Calculated properties

Formula  Symmetry  System  Theory  γ_surf [J m⁻²]
MgGa2F6  C2/c  (31-1) surface, ending in half a plane of F over F, half a plane of F and F  DFT-r2SCAN  0.4
Sc3NiSi3(010) surface  No. 12  outermost layer Sc3NiSi3, subsurface Sc3NiSi3  DFT-r2SCAN  2.0
Na2Se2(0001) surface  No. 194  outermost layer a half-occupied layer of Na, subsurface Se  r2SCAN+rVV10  0.5
TiCoP  Pnma  (001) surface, ending in Co over P  DFT-r2SCAN  2.7
rock-salt YbS  Fm-3m  (100) surface, ending in YbS over YbS  DFT-r2SCAN  0.7
Ti3Zn2O  P4132  (100) surface, ending in Ti over Zn  DFT-r2SCAN  2.0
K6ZnBi5(011) surface  No. 59  outermost layer K, subsurface KBi and K  r2SCAN+rVV10  0.3
LaRh2B2C(112) surface  No. 139  outermost layer B, subsurface LaRh2C  DFT-r2SCAN  1.6